Calculated properties

When substitutional F at the O site in low-density amorphous InGaZnO₄ (ρ = 4.75 g/cm³) (O site with initial bond lengths O–Ga = 1.84 and 2.02 Å, O–In = 2.25 Å, O–Zn = 2.35 Å) is calculated with r2SCAN meta-GGA (remark: a learned potential made the glass; not checked against measurements; one site in one model), the ΔE for filling V_O with ½F₂ (q = 0 → +1, E_F = E_CBM, negative if favorable) is -4.99 eV.

When the band of the symmetric Si-C stretch of CH3 bonded to Si (mixed with the motion of the slab's own bonds; one mode per cell) at the reacting site before the step O-H* + O-SiMe2(NMe2)* → (O)2SiMe2* + HNMe2 (earlier: SiMe2(NMe2)2 binds at O-H and loses NMe2 as HNMe2) on amorphous SiO₂ surface model (OH coverage = 4.1 nm⁻²) (in-plane cell area of 1.5 nm²) is calculated with r²SCAN+rVV10 (remark: such values missed their lab check in r2SCAN+rVV10; one small patch, and a learned potential made the glass; less sure, as it couples to atoms that were held), the ω_harm is 718 cm-1.